CrON (C2/m); r2SCAN + SOC; μ_orb of Cr (spins ∥ [1 0.75 −0.66]): -0.023 μ_B; μ_orb of Cr (spins ∥ [−0.09 1 0.22]): -0.020 μ_B